| compound | space group | case | method | remark | result |
|---|---|---|---|---|---|
| aq. HO2⁻ oxidation of Ge(OH)F2-SiH3 (Ge-Si bond, cluster model for SiGe) | - | 3 further explicit waters, etchant at 1 mol/L, multistep oxidation | r2SCAN-D4/SMD//B3LYP-D4 | this method missed its lab check; no saddle was found, so a constrained structure stands in for it | Gibbs energy of the second transition state relative to the separated reactants (Si-O forms, Ge-Si breaks and Ge-O breaks, 25 °C) 3.8 kJ/mol |
| ZnO(10-10)-supported Ni_4 (clean surface, wurtzite phase) | - | lowest heaped or upright form | r2SCAN+rVV10 | - | shortest Ni-Ni distance within the cluster 2.22 Å; shortest distance to a surface O atom 1.88 Å; net Bader charge on the cluster 0.51 e; net Hirshfeld spin moment on the cluster 3.7 μB; adhesion energy against the free cluster frozen in this shape (positive if bound) 5.38 eV |
| single H substituting for one O in amorphous In–Ti oxide of composition In:Ti = 5:1 | - | mean over sites | DD-PBE0 | a learned potential made the glass; not checked against measurements; single trapped electrons weren't searched, and may be lower in hybrids; some of its traps are shallow in r2SCAN, and may ionise in a larger cell; leaves out sites that trap nothing; at some sites another trap is over 1 eV lower | transition level below conduction band (+1/-1) -0.47 eV; transition level below conduction band (+1/-1, after any downhill hop at each charge) -0.56 eV |
| AlN(10-10), with one NH2 on each top Al and one H on each top N | - | reaction N-H* + SiCl4 → N-SiCl3* + HCl (first ligand exchange), 0.93 nm² cell | RPBE//r2SCAN+rVV10 | not checked against measurements | adsorption energy before reaction (negative if bound) 0.59 eV; reaction energy (from the separated reactants to the separated products) 0.59 eV; reaction energy (from the separated reactants to the adsorbed products, before desorption) 0.56 eV; desorption energy of the gaseous product 0.03 eV |
| missing N atom near the interface of a Si3N4 film on Si(111) | - | 0.8 Å into the amorphous Si3N4 from interface 1, at a site bonded to 3 Si | DFT-r2SCAN | one site in one model; the same calculation in HSE06 missed its lab check | effective correlation energy U (charge 0) -0.21 eV |
| Ni3Si | Pm-3m, No. 221 | W diffusion via vacancies, on Ni's site, paired with a vacancy of Ni | PBEsol on r2SCAN geometries | the same calculation in r2SCAN missed its lab check; an upper bound | activation energy of diffusion at a fixed vacancy concentration 0.75 eV |
| otherwise clean InN(11-20) | - | reaction H2O(g) + H* → OH* + H2(g) (exchange with a surface group; the molecule's H atom bonds to the surface group's H atom, and the rest of the molecule stays on the surface) at a surface In atom, 1.40 nm² cell | r2SCAN+rVV10 | not checked against measurements; a higher saddle may lie on the way; the barrier may be largely the molecule's release from another site; the saddle covers only part of the step | activation barrier (from the adsorbed state) 1.43 eV; transition-state energy (relative to the separated reactants) -0.11 eV; reverse barrier (from the adsorbed products) 0.05 eV; overall barrier (largest rise from any state to a later one, desorption included) 1.52 eV |
| hexagonal La2O3 | P-3m1, No. 164 | Cr on the La site, charge -2, spin 5/2, about C1 symmetry, nucleus: Cr with 2 O at 2.03 Å, part of the defect and with the most spin | DFT-HSE06 | transition-metal guests' couplings missed their lab check; this charge is never the stable one; the ground state is unsure; the orbital term is left out, and may be large | isotropic ⁵³Cr hyperfine coupling a -19.1 MHz; axial ⁵³Cr hyperfine coupling b (A∥ = a + 2b) -0.89 MHz |
| reaction Al(Me-amd)I* → Al(Me-amd)* + I* on Al-terminated NiAl(100) | - | Me-amd: N,N'-dimethylacetamidinate | optB88-vdW//rev-vdW-DF2 | the same calculation in rev-vdW-DF2 missed its lab check | activation barrier from the adsorbed reactant 0.51 eV |
| amorphous SiO2 with 4.1 OH per nm² | - | reaction O-H* + SiI4 → O-SiI3* + HI (first ligand exchange), 1.45 nm² cell | RPBE//r2SCAN+rVV10 | not checked against measurements; one patch of a glass that a learned potential made | adsorption energy before reaction (negative if bound) 0.56 eV; reaction energy (from the separated reactants to the separated products) 0.16 eV; reaction energy (from the separated reactants to the separated products, at the best site found) -0.04 eV; reaction energy (from the separated reactants to the adsorbed products, before desorption) 0.31 eV; desorption energy of the gaseous product -0.15 eV |
| bare (100)-oriented MgO surface | - | ordered monolayer of the alcohol C4H10O (R-OH → RO* + H*, R = butyl, H* on a surface anion) | BEEF-vdW on rev-vdW-DF2 geometries | this kind of calculation missed its lab check; at one density or more, protons moved, so the layer isn't quite the equation's product | packing density with the lowest energy per molecule (out of 3.25, 3.79 and 4.55) 4.55 molecules/nm² |
| perovskite SrZrO3 with 1 Ca for Zr and 1 O vacancy in 8 formula units | - | lowest arrangement found, stress-free, space group P1, pseudocubic axes a ≤ b ≤ c, single domain at 0 K and fixed strain | DFT-PBEsol | the same calculation in r2SCAN+rVV10 missed its lab check; a very soft mode makes the permittivity uncertain along one axis; the cell is polar, so this may be a frozen ferroelectric's response | lowest principal static permittivity 31.3; middle principal static permittivity 36.5; highest principal static permittivity 50.9 |